Calculated properties

Q: What does r²SCANh give for Sn2HfO4 (space group P42/mbc, #135)?
A: The calculated band gap is 2.75 eV.

Task: estimate the HSE12s+SOC result for HfW2C2 (space group Immm, #71) (constrained to the TiW2C2 lattice).
Answer: calculated band gap 0.00 eV

Q: What does hybrid DFT (HSE06) give for RbYSTe (space group R3m, #160) (constrained to the CsYSTe lattice)?
A: The calculated band gap is 2.08 eV.

Q: What does DFT-LDA give for PdAuAgIn (space group Pmmm)?
A: The calculated band gap is 0.00 eV.